DFT results

DFT (r2SCAN) run on Nb3As2P in Imm2, orthorhombic, neutral arsenic on the phosphorus site, 36-atom cell finished: mean outward displacement of first-shell atoms from the defect site = 0.044 angstrom, maximum atomic displacement in the host lattice = 0.048 angstrom
DFT (r2SCAN) run on HfRh4Zn2Ga in P4/mmm, neutral Hf vacancy, 32-atom cell finished: mean outward displacement of first-shell atoms from the defect site = -0.046 angstrom, maximum atomic displacement in the host lattice = 0.051 angstrom
DFT (r2SCAN) run on Ir2MnV in P4/mmm, tetragonal, neutral iridium on the vanadium site, 32-atom cell (remark: doubtful) finished: mean outward displacement of first-shell atoms from the defect site = -0.004 angstrom, maximum atomic displacement in the host lattice = 0.052 angstrom
DFT (r2SCAN) run on Sn3Y2Sb in I41/amd, tetragonal, neutral yttrium on the tin site (12-fold site), 24-atom cell finished: mean outward displacement of first-shell atoms from the defect site = -0.071 angstrom, maximum atomic displacement in the host lattice = 0.400 angstrom